Simulation summary

compound; system; functional; remark; result
FE Hf0.5Zr0.5O2 (orthorhombic, Pca21, (001) orientation) contacted on both sides by NbN(001) electrodes shorted together; 8 cation planes thick, ordered alloy, rock-salt NbN strained to fit the film, abrupt single-domain model, polarization counted from cubic fluorite; PBEsol on r2SCAN+rVV10 geometries; "not checked against measurements; the electrode is strained by up to 6.6%; the film became distorted at an interface"; out-of-plane electric field in the film (negative if it opposes the polarization) -4.0 MV/cm
shorted capacitor of monoclinic (P21/c) Hf0.5Zr0.5O2 (001) between Si-ended CoSi2(001) electrodes; 8 cation planes thick, ordered alloy, clamped to the polar phase's lattice, twofold axis a along the polar phase's long axis, fluorite-type CoSi2 strained to fit the film, abrupt single-domain model; PBEsol on r2SCAN+rVV10 geometries; "not checked against measurements; the electrode is strained by up to 5.1%"; out-of-plane electric field in the film (magnitude) 0.0 MV/cm
wurtzite AlN(0001) capacitor with short-circuited Rh(110) electrodes; 8 cation planes thick, fcc Rh strained to fit the film, abrupt single-domain model; r2SCAN+rVV10; not checked against measurements; out-of-plane electric field in the film (negative if it opposes the polarization) -6.1 MV/cm
a shorted capacitor of polar (Pca21) Hf0.5Zr0.5O2 (001) between Ti-ended TiN(111) electrodes; 8 cation planes thick, ordered alloy, at -2% biaxial strain, rock-salt TiN strained to fit the film, abrupt single-domain model, polarization counted from cubic fluorite; PBEsol on r2SCAN+rVV10 geometries; not checked against measurements; out-of-plane electric field in the film (negative if it opposes the polarization) -2.1 MV/cm